{"formula": "Cu2In", "sg": "Fd-3m", "xc": "r2SCAN meta-GGA", "permittivity at 633 nm (ε1)": -18, "permittivity at 633 nm (ε2)": 20}
{"formula": "C8H9N3S", "sg": "P21", "xc": "r2SCAN+rVV10", "nearest neighbours (H–N) [Å]": 1.02, "nearest neighbours (C–H) [Å]": 1.08, "nearest neighbours (C–N) [Å]": 1.30, "nearest neighbours (C–C) [Å]": 1.39, "nearest neighbours (C–S) [Å]": 1.74}
{"formula": "ZnC4N2H4I2", "sg": "P21/m", "xc": "r2SCAN+rVV10", "electron mass (along b) [m_e]": 1.8, "electron mass (at 10° from [101]) [m_e]": 4.4, "electron mass (along [10−1]) [m_e]": 15}
{"formula": "La3AuGa2", "sg": "P4/mmm", "xc": "r2SCAN meta-GGA", "resistivity times mean free path along worst axis [×10⁻¹⁶ Ω m²]": 18.5}